Relaxed structures from a DFT study of Bi on Al's site in ScAl7N8 (Cm)

They can include metastable forms and reference structures, such as a clean host or a free molecule. Learned potentials proposed many of the starting structures, and made any amorphous part.

A periodic cell (Al27BiN32Sc4, charge +2), relaxed in r2SCAN:
64
Lattice="-5.0116 6.3218 5.4805 5.0116 6.3218 -5.4805 -5.0257 6.3218 -5.484" pbc="T T T"
Al 0.099 10.983 -8.257
N -0.648 9.502 -7.424
Al -2.516 9.4 -7.314
Bi -2.467 12.644 -7.301
N -0.332 12.644 -7.298
Al 0.02 6.323 -5.468
N 1.978 6.323 -5.456
Al -4.994 9.484 -5.462
N -3.041 9.494 -5.474
Sc -0.016 9.495 -5.491
N 2.051 9.504 -5.497
Al -4.994 15.805 -5.463
N -3.041 15.795 -5.475
N -3.052 12.645 -5.283
Al -2.47 7.88 -4.569
Al 2.562 7.944 -4.627
N -0.601 7.816 -4.529
N -5.607 7.99 -4.493
N -5.613 10.944 -4.478
Al -2.466 11.022 -4.466
N -0.593 11.169 -4.498
N -5.614 14.346 -4.478
Al -2.466 14.267 -4.466
N -5.606 17.299 -4.493
N 1.856 4.6 -2.826
Al -0.074 4.719 -2.766
Al -0.074 7.926 -2.765
Al -4.913 7.984 -2.777
N 1.857 8.045 -2.826
N -3.032 4.729 -2.74
N -3.032 7.916 -2.74
Al -4.999 11.047 -2.723
N -3.097 11.04 -2.695
Al 0.017 11.094 -2.727
Al -4.999 14.243 -2.723
N -3.097 14.25 -2.695
N -0.569 6.322 -1.951
Al -2.482 6.323 -1.857
N -5.66 9.466 -1.944
N -0.648 12.644 -1.935
N -0.534 3.145 -1.82
Al -2.437 3.16 -1.82
Al -2.438 9.485 -1.82
N -0.534 9.5 -1.82
Al -7.527 9.568 -1.834
Al -7.461 12.645 -1.837
N -5.547 12.645 -1.831
Al -2.523 12.645 -1.84
N -2.955 6.323 0.015
Sc -0.133 6.324 0.043
Sc -5.028 9.473 -0.011
N -2.962 9.463 -0.017
N -7.976 12.644 -0.02
Al -4.881 6.323 0.105
Al -2.449 11.024 0.853
Al -7.482 11.087 0.911
Al -2.459 4.709 0.959
N -5.604 7.798 0.982
Al -2.459 7.937 0.959
N -5.613 11.151 0.951
N -3.092 4.777 2.749
N -3.092 7.869 2.75
Al -4.995 7.873 2.754
Sc -5.013 6.323 5.467

A periodic cell (Al27BiN32Sc4), relaxed in r2SCAN:
64
Lattice="-5.0116 6.3218 5.4805 5.0116 6.3218 -5.4805 -5.0257 6.3218 -5.484" pbc="T T T"
Al 0.144 11.002 -8.244
N -0.645 9.508 -7.43
Al -2.535 9.429 -7.35
Bi -2.388 12.645 -7.34
Al 0.036 6.322 -5.479
N 1.991 6.322 -5.462
Sc 4.983 6.322 -5.479
Al -4.986 9.478 -5.465
N -3.038 9.502 -5.492
Sc -0.014 9.509 -5.494
N 2.055 9.527 -5.526
Al -4.986 15.81 -5.465
N -3.037 15.786 -5.492
N -3.136 12.643 -5.228
N -0.606 7.814 -4.569
Al -2.462 7.894 -4.6
Al 2.536 7.969 -4.601
N -5.612 7.994 -4.48
N -5.602 10.928 -4.476
Al -2.491 11.064 -4.481
N -0.594 11.181 -4.497
Al -2.492 14.223 -4.482
N -5.602 14.36 -4.476
N -5.612 17.294 -4.48
N 1.779 4.503 -2.892
N 1.776 8.145 -2.894
N -2.982 4.67 -2.793
Al -0.082 4.72 -2.783
Al -0.083 7.925 -2.784
Al -4.868 7.963 -2.763
N -2.983 7.974 -2.793
Al -4.989 11.039 -2.73
N -3.09 11.04 -2.686
Al 0.025 11.092 -2.731
Al -4.988 14.248 -2.73
N -3.09 14.248 -2.687
N -0.642 6.322 -1.986
Al -2.621 6.322 -1.869
Al -7.547 9.538 -1.87
N -5.657 9.458 -1.95
N -0.642 12.644 -1.935
N -0.535 3.128 -1.814
Al -2.422 3.151 -1.833
N -4.972 6.321 -1.801
Al -2.423 9.493 -1.832
N -0.537 9.516 -1.813
Al -7.458 12.644 -1.836
N -5.543 12.644 -1.84
Al -2.519 12.644 -1.843
Sc -0.163 6.322 0.009
N -2.958 9.44 -0.045
Sc -5.027 9.456 -0.014
N -7.997 12.644 -0.026
Al -4.827 6.322 0.088
N -2.887 6.322 0.072
Al -2.475 10.998 0.88
Al -7.473 11.072 0.88
N -5.617 11.152 0.912
Al -2.44 4.702 0.969
N -5.606 7.784 0.984
Al -2.44 7.942 0.969
Al -4.987 7.873 2.749
N -3.083 4.792 2.755
N -3.082 7.853 2.755

A periodic cell (Al27BiN32Sc4, charge -2), relaxed in r2SCAN with forces of up to 0.30 eV/Å left:
64
Lattice="-5.0116 6.3218 5.4805 5.0116 6.3218 -5.4805 -5.0257 6.3218 -5.484" pbc="T T T"
Al 0.086 11.027 -8.223
Al -2.538 9.435 -7.359
N -0.656 9.496 -7.426
Bi -2.761 12.643 -7.221
Al 0.025 6.322 -5.479
N 1.981 6.322 -5.455
Sc 4.966 6.322 -5.463
Al -4.992 9.496 -5.457
N -3.043 9.519 -5.491
Sc -0.004 9.504 -5.488
N 2.059 9.555 -5.523
Al -4.992 15.792 -5.457
N -3.043 15.769 -5.491
N -3.099 12.644 -4.914
N -0.628 7.81 -4.578
Al -2.483 7.903 -4.586
Al 2.531 7.985 -4.598
N -5.625 8.005 -4.488
N -5.6 10.953 -4.486
N -0.579 11.158 -4.465
N -5.6 14.334 -4.486
N -5.625 17.282 -4.488
Al -2.471 11.051 -4.408
Al -2.471 14.237 -4.408
N 1.738 4.39 -2.973
N 1.738 8.252 -2.972
N -3.045 4.611 -2.827
Al -0.103 4.76 -2.768
Al -0.103 7.884 -2.768
N -3.045 8.033 -2.827
Al -4.925 7.938 -2.743
Al -4.981 11.041 -2.741
Al 0.041 11.078 -2.711
Al -4.981 14.246 -2.74
N -3.09 11.013 -2.617
N -3.091 14.274 -2.617
N -0.911 6.322 -2.048
Al -2.804 6.322 -1.869
Al -7.549 9.53 -1.878
N -5.667 9.47 -1.945
N -0.64 12.644 -1.927
N -0.548 3.137 -1.799
Al -2.434 3.182 -1.818
N -4.817 6.322 -1.799
Al -2.433 9.462 -1.819
N -0.548 9.506 -1.799
Al -7.455 12.643 -1.818
N -5.542 12.644 -1.838
Al -2.525 12.644 -1.839
Sc -0.073 6.321 -0.1
N -2.952 9.41 -0.044
Sc -5.015 9.461 -0.007
N -8.014 12.644 -0.015
Al -4.878 6.322 0.075
N -2.95 6.322 0.132
Al -2.481 10.98 0.882
Al -7.494 11.063 0.894
N -5.639 11.155 0.902
Al -2.438 4.736 0.975
N -5.591 7.808 1.015
Al -2.438 7.908 0.975
N -3.072 4.804 2.781
N -3.072 7.839 2.782
Al -4.971 7.887 2.769

A periodic cell (Al27BiN32Sc4, charge -4), relaxed in r2SCAN with forces of up to 0.51 eV/Å left:
64
Lattice="-5.0116 6.3218 5.4805 5.0116 6.3218 -5.4805 -5.0257 6.3218 -5.484" pbc="T T T"
Al 0.087 11.022 -8.215
N -0.626 9.497 -7.395
Al -2.53 9.565 -7.341
Al -2.53 15.724 -7.342
Bi -2.677 12.644 -6.776
N 2.1 9.588 -5.566
Sc 4.957 6.322 -5.476
Al -4.989 9.498 -5.455
N -3.065 9.468 -5.458
Al -4.989 15.791 -5.454
N -3.065 15.822 -5.459
Sc 0.048 9.478 -5.439
N -0.65 7.782 -4.588
Al -2.488 7.884 -4.597
Al 2.538 7.988 -4.644
N -3.243 12.645 -4.564
N -5.619 7.999 -4.489
N -5.615 10.93 -4.464
N -5.615 14.359 -4.464
N -5.619 17.29 -4.49
Al -2.471 11.022 -4.435
N -0.563 11.141 -4.445
Al -2.471 14.268 -4.434
N 1.693 4.32 -3.121
N 1.691 8.327 -3.122
N -3.03 4.641 -2.834
Al -0.034 4.781 -2.778
Al -0.035 7.863 -2.777
N -3.03 8.006 -2.835
Al -4.925 7.944 -2.734
Al -4.956 11.031 -2.737
Al 0.077 11.059 -2.7
Al -4.956 14.258 -2.736
N -3.068 10.959 -2.598
N -3.068 14.33 -2.598
N -0.855 6.322 -2.04
Al -2.777 6.324 -1.874
N -5.637 9.47 -1.916
Al -2.517 12.644 -1.92
N -0.624 12.645 -1.947
Al -2.401 3.22 -1.836
N -0.526 3.155 -1.797
N -4.798 6.322 -1.836
Al -2.4 9.426 -1.835
N -0.526 9.49 -1.796
Al -7.439 12.645 -1.814
N -5.52 12.644 -1.847
Sc -0.091 6.323 -0.054
N -2.913 9.38 -0.085
Al -4.946 6.323 0.042
Sc -4.965 9.488 0.039
N -8.031 12.644 -0.026
Al -4.968 12.644 -0.01
N -3.011 12.645 -0.038
N -2.96 6.323 0.138
Al -2.474 10.98 0.835
Al -7.5 11.084 0.884
N -5.66 11.184 0.892
Al -2.445 4.724 1.001
N -5.575 7.827 1.035
Al -2.445 7.921 1
N -3.042 4.785 2.816
Al -4.934 7.908 2.78
N -3.042 7.861 2.815

A periodic cell (Al27BiN32Sc4, charge -3, atomic moments summing to 0.7 μB), relaxed in r2SCAN with forces of up to 0.45 eV/Å left:
64
Lattice="-5.0116 6.3218 5.4805 5.0116 6.3218 -5.4805 -5.0257 6.3218 -5.484" pbc="T T T"
Al 0.073 11.023 -8.231
Al -2.543 9.499 -7.361
N -0.652 9.494 -7.422
Al -2.542 15.788 -7.36
Bi -2.76 12.641 -6.926
Sc 4.958 6.322 -5.477
Al -4.996 9.497 -5.463
N -3.058 9.497 -5.479
Sc 0.001 9.495 -5.48
N 2.06 9.566 -5.543
Al -4.996 15.79 -5.462
N -3.057 15.79 -5.479
N -3.219 12.644 -4.681
N -0.64 7.799 -4.588
Al -2.489 7.893 -4.595
Al 2.524 7.977 -4.623
N -5.63 8.001 -4.502
N -5.624 10.933 -4.478
N -0.587 11.154 -4.464
N -5.624 14.353 -4.478
N -5.629 17.287 -4.502
Al -2.483 11.032 -4.407
Al -2.483 14.255 -4.406
N 1.725 4.389 -3.038
N 1.725 8.253 -3.037
N -3.049 4.622 -2.837
Al -0.066 4.777 -2.774
Al -4.939 7.942 -2.75
Al -0.066 7.867 -2.775
N -3.049 8.022 -2.837
Al -4.976 11.037 -2.745
Al 0.044 11.07 -2.713
Al -4.976 14.25 -2.745
N -3.088 10.979 -2.598
N -3.088 14.308 -2.598
N -0.894 6.322 -2.054
Al -2.8 6.322 -1.89
N -5.663 9.471 -1.941
N -5.542 12.644 -1.851
Al -2.533 12.643 -1.88
N -0.644 12.644 -1.943
N -0.543 3.148 -1.806
Al -2.425 3.205 -1.824
N -4.818 6.322 -1.831
Al -2.425 9.439 -1.824
N -0.542 9.495 -1.806
Al -7.457 12.643 -1.824
Sc -0.112 6.321 -0.073
N -2.95 9.399 -0.063
Al -4.918 6.322 0.048
Sc -5.01 9.471 0.001
N -8.024 12.644 -0.027
Al -4.984 12.644 -0.011
N -3.03 12.644 -0.015
N -2.961 6.322 0.125
Al -2.487 10.988 0.857
Al -7.501 11.072 0.885
N -5.652 11.167 0.893
Al -2.456 4.724 0.983
N -5.598 7.811 1.017
Al -2.456 7.919 0.983
N -3.072 4.79 2.792
Al -4.967 7.895 2.768
N -3.072 7.853 2.792

A periodic cell (Al27BiN32Sc4, charge -1, atomic moments summing to 0.7 μB), relaxed in r2SCAN with forces of up to 0.39 eV/Å left:
64
Lattice="-5.0116 6.3218 5.4805 5.0116 6.3218 -5.4805 -5.0257 6.3218 -5.484" pbc="T T T"
Al 0.104 11.018 -8.231
N -0.661 9.502 -7.43
Al -2.546 9.431 -7.35
Bi -2.655 12.643 -7.261
Al 0.023 6.322 -5.476
N 1.978 6.322 -5.45
Sc 4.966 6.322 -5.464
Al -4.997 9.491 -5.457
N -3.047 9.515 -5.486
Sc -0.016 9.509 -5.495
N 2.05 9.544 -5.513
Al -4.996 15.797 -5.457
N -3.047 15.773 -5.486
N -3.11 12.644 -5.001
N -0.628 7.815 -4.577
Al -2.484 7.9 -4.591
Al 2.524 7.977 -4.594
N -5.628 8.003 -4.483
N -5.604 10.951 -4.482
N -0.589 11.165 -4.472
N -5.604 14.337 -4.482
N -5.628 17.284 -4.483
Al -2.481 11.047 -4.418
Al -2.481 14.24 -4.418
N 1.742 4.445 -2.93
N 1.742 8.199 -2.93
N -3.021 4.635 -2.808
Al -0.114 4.735 -2.781
Al -4.908 7.947 -2.751
Al -0.114 7.908 -2.781
N -3.021 8.009 -2.808
Al -4.991 11.042 -2.733
Al 0.029 11.085 -2.713
Al -4.991 14.245 -2.733
N -3.098 11.022 -2.632
N -3.098 14.265 -2.632
N -0.799 6.322 -2.027
Al -2.753 6.322 -1.864
Al -7.557 9.534 -1.869
N -5.672 9.464 -1.95
N -0.647 12.644 -1.925
N -0.55 3.134 -1.803
Al -2.435 3.169 -1.814
N -4.881 6.322 -1.796
Al -2.435 9.474 -1.814
N -0.549 9.51 -1.802
Al -7.462 12.644 -1.821
N -5.549 12.644 -1.835
Al -2.528 12.644 -1.83
Sc -0.093 6.322 -0.057
N -2.961 9.422 -0.033
Sc -5.027 9.456 -0.014
N -8.015 12.644 -0.016
Al -4.863 6.322 0.087
N -2.932 6.322 0.109
Al -2.488 10.988 0.886
Al -7.496 11.066 0.89
N -5.64 11.15 0.903
Al -2.442 4.727 0.974
N -5.6 7.8 1.009
Al -2.442 7.917 0.974
N -3.082 4.798 2.773
N -3.082 7.846 2.773
Al -4.983 7.88 2.767

A periodic cell (Al27BiN32Sc4, charge +1, atomic moments summing to 0.7 μB), relaxed in r2SCAN:
64
Lattice="-5.0116 6.3218 5.4805 5.0116 6.3218 -5.4805 -5.0257 6.3218 -5.484" pbc="T T T"
Al 0.109 10.998 -8.244
N -0.646 9.502 -7.422
Al -2.523 9.408 -7.33
Bi -2.459 12.645 -7.314
N -0.22 12.645 -7.287
Al 0.025 6.323 -5.467
N 1.983 6.323 -5.454
Al -4.991 9.483 -5.46
N -3.039 9.498 -5.477
Sc -0.017 9.5 -5.488
N 2.05 9.518 -5.51
Al -4.991 15.806 -5.46
N -3.039 15.792 -5.477
N -3.091 12.645 -5.218
Al -2.473 7.884 -4.579
Al 2.551 7.96 -4.613
N -0.61 7.814 -4.542
N -5.608 7.994 -4.486
N -5.613 10.938 -4.472
Al -2.476 11.041 -4.462
N -0.591 11.172 -4.492
Al -2.476 14.248 -4.462
N -5.614 14.351 -4.472
N -5.608 17.295 -4.486
N 1.818 4.525 -2.869
N 1.818 8.121 -2.869
N -3.017 4.716 -2.756
Al -0.069 4.712 -2.774
N -3.017 7.93 -2.756
Al -0.069 7.933 -2.775
Al -4.903 7.97 -2.763
Al -4.994 11.042 -2.722
N -3.094 11.034 -2.682
Al 0.02 11.094 -2.724
Al -4.994 14.247 -2.723
N -3.095 14.256 -2.682
N -0.581 6.323 -1.963
Al -2.504 6.323 -1.863
N -5.658 9.465 -1.941
N -0.65 12.645 -1.933
N -0.539 3.139 -1.813
Al -2.434 3.163 -1.821
Al -2.435 9.482 -1.821
N -0.539 9.507 -1.813
Al -7.535 9.559 -1.849
Al -7.459 12.645 -1.833
N -5.544 12.645 -1.832
Al -2.526 12.645 -1.837
N -2.934 6.323 0.028
Sc -0.136 6.323 0.039
N -2.962 9.45 -0.03
Sc -5.029 9.468 -0.007
N -7.99 12.645 -0.021
Sc -0.018 12.644 -0.004
Al -4.868 6.323 0.093
Al -2.46 11.007 0.867
Al -7.484 11.083 0.902
N -5.622 11.153 0.939
Al -2.455 4.709 0.963
N -5.603 7.795 0.989
Al -2.456 7.936 0.963
N -3.088 4.79 2.754
Al -4.992 7.873 2.757
N -3.088 7.856 2.755

A periodic cell (Al27BiN32Sc4, charge +2), relaxed in r2SCAN:
64
Lattice="-5.0116 6.3218 5.4805 5.0116 6.3218 -5.4805 -5.0257 6.3218 -5.484" pbc="T T T"
Al 0.018 11.056 -8.188
N -0.641 9.476 -7.413
Al -2.523 9.476 -7.324
Al -2.449 12.642 -7.3
N -0.54 12.642 -7.291
Al -2.523 15.808 -7.324
Bi -0.005 6.321 -5.477
N 2.173 6.32 -5.468
Al -4.988 9.479 -5.472
N -3.053 9.497 -5.477
N 2.059 9.464 -5.477
Sc -0.002 9.555 -5.489
N -2.983 12.642 -5.49
Al -4.988 15.805 -5.473
N -3.053 15.787 -5.477
Al -2.484 11.088 -4.553
Al -2.484 14.196 -4.553
Al -2.574 7.932 -4.509
N -5.549 7.989 -4.486
Al 2.626 7.972 -4.498
N -5.623 10.951 -4.528
N -0.607 11.174 -4.49
N -5.623 14.333 -4.528
N -5.549 17.296 -4.486
N -0.674 7.962 -4.38
Al -4.975 10.974 -2.809
Al -4.975 14.31 -2.809
N -3.098 4.72 -2.694
N 1.944 4.754 -2.731
Al -4.993 7.907 -2.707
N -3.098 7.921 -2.694
N 1.943 7.886 -2.731
N -3.083 11.055 -2.727
Al 0.026 11.071 -2.744
N -3.083 14.229 -2.727
Al 0.051 4.732 -2.644
Al 0.051 7.908 -2.644
N -5.621 12.642 -2.047
N -0.621 6.32 -1.948
N -5.653 9.487 -1.933
Al -7.559 12.642 -1.891
Al -2.436 12.642 -1.915
N -0.58 12.642 -1.937
N -0.533 3.141 -1.815
Al -2.443 3.151 -1.82
Al -2.513 6.32 -1.837
Al -2.444 9.489 -1.819
N -0.534 9.499 -1.816
Al -4.983 6.32 0.028
N -3.032 6.32 0.016
Sc -0.023 6.321 0.003
Sc -5.015 9.406 -0.009
N -2.953 9.498 0.004
Sc -10.005 12.642 -0.007
N -7.89 12.642 -0.008
Al -2.472 4.725 0.935
Al -2.472 7.915 0.934
N -5.618 7.787 0.991
Al -7.586 11.03 0.972
Al -2.385 10.99 0.982
N -5.686 11 1.1
N -3.091 4.735 2.739
Al -4.986 7.891 2.737
N -3.091 7.906 2.739

A periodic cell (Al27BiN32Sc4), relaxed in r2SCAN with forces of up to 0.11 eV/Å left:
64
Lattice="-5.0116 6.3218 5.4805 5.0116 6.3218 -5.4805 -5.0257 6.3218 -5.484" pbc="T T T"
Al 0.038 11.039 -8.158
N -0.637 9.455 -7.409
Al -2.513 9.475 -7.327
Al -2.455 12.642 -7.304
N -0.543 12.642 -7.29
N 2.519 6.319 -5.464
N 2.072 9.442 -5.467
Al -4.961 9.471 -5.474
N -3.044 9.504 -5.487
Sc -0.006 9.504 -5.469
Sc -5.037 12.642 -5.462
N -2.969 12.642 -5.486
Al -4.961 15.813 -5.473
N -3.044 15.78 -5.487
N -5.613 10.929 -4.564
Al -2.469 11.079 -4.554
Al -2.469 14.205 -4.554
N -5.613 14.354 -4.563
Al -2.583 7.922 -4.502
Al 2.687 7.948 -4.502
N -0.595 11.169 -4.516
N -5.478 8.024 -4.443
N -5.479 17.259 -4.442
N -0.742 8.039 -4.312
Al -5.002 11.016 -2.822
Al 0.04 11.061 -2.768
Al -5.002 14.267 -2.821
N -3.091 4.721 -2.659
Al 0.034 4.714 -2.655
N 1.948 4.755 -2.734
Al -4.974 7.923 -2.677
N -3.092 7.919 -2.658
Al 0.034 7.927 -2.654
N 1.948 7.885 -2.734
N -3.08 11.062 -2.731
N -3.081 14.222 -2.731
N -5.701 12.641 -2.205
N -0.528 12.642 -2.011
N -0.6 6.32 -1.926
N -5.649 9.506 -1.929
Al -7.551 12.642 -1.906
Al -2.389 12.642 -1.895
Al -2.436 3.138 -1.812
N -0.527 3.113 -1.792
Al -2.492 6.32 -1.824
Al -7.525 9.487 -1.848
Al -2.436 9.502 -1.811
N -0.527 9.528 -1.79
Al -4.973 6.32 0.024
N -3.021 6.32 0.026
Sc -5.019 9.459 0.01
N -2.941 9.519 0.014
N -7.937 12.642 -0.017
Bi -4.964 12.645 -0.011
Sc -0.092 12.642 -0.009
Al -2.456 4.711 0.932
Al -2.456 7.93 0.932
N -5.606 7.794 0.965
Al -7.593 11.041 0.978
Al -2.325 11.013 0.979
N -5.75 10.928 1.165
N -3.093 4.714 2.723
Al -4.972 7.902 2.712
N -3.093 7.927 2.723

A periodic cell (Al27BiN32Sc4, charge -2), relaxed in r2SCAN with forces of up to 0.43 eV/Å left:
64
Lattice="-5.0116 6.3218 5.4805 5.0116 6.3218 -5.4805 -5.0257 6.3218 -5.484" pbc="T T T"
Al 0.016 11.028 -8.125
N -0.672 9.45 -7.417
Al -2.535 9.467 -7.337
Al -2.474 12.631 -7.306
N -0.575 12.625 -7.284
Al -2.539 15.798 -7.329
Al -4.982 9.448 -5.475
N 2.087 9.422 -5.462
N -3.086 9.489 -5.517
N -2.959 12.633 -5.482
Al -4.951 15.833 -5.453
N -3.044 15.796 -5.477
Sc -0.027 9.285 -5.443
Sc -5.035 12.622 -5.37
Al -2.426 11.03 -4.594
N -0.551 11.125 -4.583
Al -2.443 14.217 -4.573
N -5.607 14.383 -4.572
Al -2.619 7.912 -4.476
Al 2.667 7.912 -4.524
N -5.622 10.879 -4.546
N -5.485 7.996 -4.444
N -5.475 17.268 -4.416
N -0.903 8.181 -4.117
N 1.931 4.752 -2.751
Al -4.997 10.997 -2.779
N -3.039 11.022 -2.786
Al 0.033 11.032 -2.816
Al -5.02 14.278 -2.823
Al -5.015 7.895 -2.667
N 1.927 7.866 -2.74
N -3.078 14.211 -2.747
N -3.12 4.716 -2.628
Al 0.009 4.737 -2.632
N -3.16 7.885 -2.608
Al 0.002 7.919 -2.621
N -5.764 12.653 -2.388
N -0.513 12.638 -2.079
N -5.696 9.464 -1.952
Al -7.564 12.643 -1.927
Al -2.358 12.609 -1.946
Al -2.445 3.129 -1.804
N -0.539 3.102 -1.794
Al -2.499 6.311 -1.795
N -0.602 6.319 -1.833
Al -2.41 9.467 -1.832
N -0.503 9.555 -1.741
Bi -4.805 12.485 -0.276
Al -4.977 6.319 0.022
N -3.021 6.306 0.048
N -2.909 9.493 0.005
Sc -5.008 9.626 -0.02
N -7.979 12.646 -0.04
N -2.409 12.624 -0.027
Sc -0.117 12.626 -0.044
Al -2.466 4.681 0.936
N -5.587 7.84 0.918
Al -2.454 7.925 0.926
Al -2.324 11.002 0.95
Al -7.598 11.075 0.995
N -5.805 11.006 1.247
N -3.109 4.698 2.72
Al -4.981 7.916 2.668
N -3.114 7.932 2.706

A periodic cell (Al27BiN32Sc4, charge -4), relaxed in r2SCAN with forces of up to 0.45 eV/Å left:
64
Lattice="-5.0116 6.3218 5.4805 5.0116 6.3218 -5.4805 -5.0257 6.3218 -5.484" pbc="T T T"
Al -0.026 11.045 -8.118
N -0.684 9.458 -7.405
Al -2.542 9.464 -7.317
Al -2.493 12.642 -7.27
N -0.599 12.642 -7.265
Al -2.541 15.82 -7.316
Sc 0.008 9.263 -5.465
Al -4.983 9.423 -5.477
N -3.105 9.486 -5.514
N 2.123 9.453 -5.472
N -2.993 12.642 -5.452
N -3.105 15.797 -5.512
Al -4.983 15.862 -5.474
Bi 0.424 6.318 -5.407
Sc -5.091 12.641 -5.273
N -5.598 10.826 -4.556
Al -2.435 11.021 -4.595
N -0.558 11.123 -4.608
Al -2.436 14.261 -4.594
N -5.598 14.456 -4.556
Al -2.653 7.917 -4.477
Al 2.654 7.916 -4.529
N -5.479 7.982 -4.419
N -5.481 17.303 -4.418
N -0.976 8.281 -4.089
Al -5.005 11.034 -2.773
N -3.049 11.028 -2.78
Al 0.017 11.029 -2.839
Al -5.008 14.25 -2.772
N -3.052 14.254 -2.779
Al 0.019 4.755 -2.667
N 1.958 4.751 -2.708
Al 0.02 7.885 -2.666
N 1.959 7.89 -2.708
N -5.855 12.641 -2.665
N -3.183 4.753 -2.589
Al -5.037 7.916 -2.638
N -3.183 7.886 -2.588
N -0.522 12.641 -2.134
Al -7.531 12.642 -1.959
Al -2.387 12.642 -1.963
N -5.695 9.504 -1.925
N -0.517 3.083 -1.765
Al -2.411 3.169 -1.836
Al -2.501 6.32 -1.783
N -0.602 6.32 -1.813
Al -2.407 9.468 -1.837
N -0.513 9.558 -1.763
N -2.284 12.645 -0.09
Sc -0.121 12.642 -0.077
Al -4.962 6.321 0.021
N -2.888 9.508 0.008
Sc -5.002 9.7 0.014
N -7.966 12.643 -0.048
N -2.999 6.32 0.064
N -5.571 7.841 0.873
Al -2.361 11.048 0.949
Al -2.428 4.696 0.96
Al -2.428 7.945 0.96
Al -7.665 11.045 1.004
N -5.984 10.693 1.385
Al -4.996 7.932 2.642
N -3.133 4.687 2.716
N -3.135 7.952 2.716

A periodic cell (Al27BiN32Sc4, charge -3, atomic moments summing to 0.6 μB), relaxed in r2SCAN with forces of up to 0.30 eV/Å left:
64
Lattice="-5.0116 6.3218 5.4805 5.0116 6.3218 -5.4805 -5.0257 6.3218 -5.484" pbc="T T T"
Al -0.005 11.03 -8.127
N -0.682 9.45 -7.418
Al -2.542 9.46 -7.333
Al -2.482 12.632 -7.305
N -0.587 12.631 -7.285
Al -2.543 15.805 -7.327
Sc -0.003 9.276 -5.467
Al -4.984 9.448 -5.47
N 2.117 9.44 -5.468
N -3.098 9.493 -5.52
N -2.962 12.632 -5.481
Al -4.976 15.821 -5.46
N -3.086 15.778 -5.504
Sc -5.039 12.629 -5.375
Al -2.423 11.022 -4.598
N -0.55 11.121 -4.595
Al -2.431 14.235 -4.591
N -5.602 14.379 -4.552
Al -2.643 7.913 -4.483
Al 2.679 7.924 -4.529
N -5.607 10.884 -4.547
N -5.471 8.002 -4.427
N -5.473 17.266 -4.422
N -0.939 8.223 -4.128
Al -4.998 11.022 -2.769
N -3.04 11.022 -2.786
Al 0.025 11.026 -2.825
Al -5.008 14.245 -2.78
N -3.053 14.233 -2.775
Al 0.002 4.727 -2.664
N 1.936 4.748 -2.743
Al -5.021 7.91 -2.651
Al 0.003 7.903 -2.659
N 1.937 7.874 -2.742
N -3.156 4.726 -2.607
N -3.168 7.884 -2.602
N -5.802 12.635 -2.413
N -0.518 12.633 -2.103
Al -2.375 12.627 -1.95
N -0.605 6.313 -1.854
N -5.696 9.487 -1.939
Al -7.559 12.634 -1.918
Al -2.426 3.145 -1.822
N -0.526 3.091 -1.775
Al -2.504 6.31 -1.8
Al -2.41 9.464 -1.836
N -0.511 9.542 -1.756
Bi -4.636 12.597 -0.13
Sc -0.121 12.632 -0.056
Al -4.97 6.315 0.015
N -3.012 6.308 0.046
N -2.882 9.49 0.006
Sc -4.998 9.655 -0.002
N -7.988 12.639 -0.031
N -2.313 12.639 -0.042
Al -2.449 4.693 0.943
N -5.572 7.831 0.894
Al -2.444 7.922 0.94
Al -2.335 11.017 0.946
Al -7.647 11.045 0.995
N -5.915 10.811 1.303
N -3.121 4.69 2.713
Al -4.988 7.916 2.656
N -3.123 7.931 2.709

A periodic cell (Al27BiN32Sc4, charge -1, atomic moments summing to 0.7 μB), relaxed in r2SCAN with forces of up to 0.16 eV/Å left:
64
Lattice="-5.0116 6.3218 5.4805 5.0116 6.3218 -5.4805 -5.0257 6.3218 -5.484" pbc="T T T"
Al 0.025 11.044 -8.139
N -0.655 9.465 -7.41
Al -2.522 9.477 -7.328
Al -2.46 12.642 -7.297
N -0.555 12.642 -7.281
Al -2.522 15.807 -7.328
Sc -0.008 9.386 -5.462
N 2.086 9.443 -5.464
Al -4.96 9.455 -5.469
N -3.046 9.49 -5.486
N -2.954 12.642 -5.474
Al -4.96 15.829 -5.469
N -3.046 15.794 -5.486
Sc -5.026 12.642 -5.4
N -5.61 10.904 -4.561
Al -2.445 11.06 -4.566
Al -2.444 14.224 -4.566
N -5.61 14.38 -4.561
Al -2.588 7.896 -4.49
Al 2.684 7.943 -4.509
N -0.571 11.134 -4.548
N -5.475 8.011 -4.431
N -5.475 17.272 -4.431
N -0.786 7.997 -4.247
Al -5.002 11.002 -2.812
Al 0.038 11.046 -2.793
Al -5.002 14.282 -2.812
N 1.941 4.762 -2.734
Al -4.987 7.919 -2.658
N 1.941 7.879 -2.734
N -3.068 11.055 -2.746
N -3.068 14.23 -2.747
N -3.112 4.73 -2.636
Al 0.021 4.733 -2.635
N -3.112 7.91 -2.636
Al 0.021 7.907 -2.635
N -5.734 12.642 -2.313
N -0.517 12.642 -2.05
N -0.597 6.32 -1.852
N -5.667 9.497 -1.93
Al -7.562 12.642 -1.919
Al -2.369 12.642 -1.923
Al -2.433 3.145 -1.81
N -0.523 3.107 -1.783
Al -2.489 6.32 -1.802
Al -2.433 9.496 -1.81
N -0.524 9.533 -1.783
Bi -4.866 12.643 -0.153
Al -4.971 6.32 0.028
N -3.019 6.32 0.044
N -2.927 9.519 0.016
Sc -5.021 9.576 0.019
N -7.971 12.642 -0.039
N -2.438 12.642 -0.007
Sc -0.105 12.642 -0.028
Al -2.455 4.703 0.933
N -5.582 7.828 0.932
Al -2.455 7.938 0.933
Al -2.327 11.02 0.971
Al -7.6 11.066 0.991
N -5.798 10.964 1.234
N -3.1 4.705 2.719
Al -4.973 7.915 2.688
N -3.1 7.935 2.719
